wurtzite SiGe (space group P63mc), (10-10) surface, 13.5 Å film, hydrogen-capped
functional: DFT-PBEsol
E_surf with the bulk solid and H2 molecules as reference states: 0.246 J m-2

R8 Ge (space group R-3), (10-10) surface, 9.3 Å film, hydrogen-capped
functional: PET-OMat-S (machine-learned potential)
E_surf with the bulk solid and H2 molecules as reference states: 0.299 J m-2